wurtzite AlN (space group P63mc), Al on N's site, charge +2
functional: r²SCAN
remark: leaves out electrons in basins with no nucleus
Bader charge of one Al atom 2.6 Å from the defect center: 2.35 e
2-atom average of the N net atomic charge (Bader) at 3.1 Å from the defect center: -2.38 e
Bader charge of one Al atom 3.2 Å from the defect center: 2.39 e
Bader charge of one N atom 3.2 Å from the defect center: -2.40 e
Bader charge of one N atom 3.3 Å from the defect center: -2.38 e
2-atom average of the Al net atomic charge (Bader) at 3.4 Å from the defect center: 2.40 e

hydroxylated α-Al2O3(0001), with 15.3 bridging OH per nm², Al atom (bonded to C, and to 2 O of the surface) of intact adsorbed AlMe, coverage 0.73 per nm²
functional: r²SCAN on r²SCAN+rVV10 geometries
remark: at best metastable, as a reacted form is lower; a bond of the surface opens
ground-state Bader charge of Al: 1.10 e
q<sub>Bader</sub>(Al) with the core hole (hole charge included): 1.39 e
core-hole-induced increase in the adsorbate's Bader electron count (overestimates CT): 0.45